According to PBEsol, trigonal AsGaInP (P3m1, #156) (-3% uniaxial strain parallel to [0001]) has a mean transverse strain of 0.691 %.
According to GFN1-xTB (tight binding), WMo3S8 (Pmm2) (+2% biaxial strain in the (010) plane, other dimensions held) (remark: doubtful: it relaxed to a cell whose proportions differ from the given one's by over 8%) has an energy relative to the unstrained cell of 8.619 meV/atom and a mean in-plane stress, positive in tension of 3.785 GPa.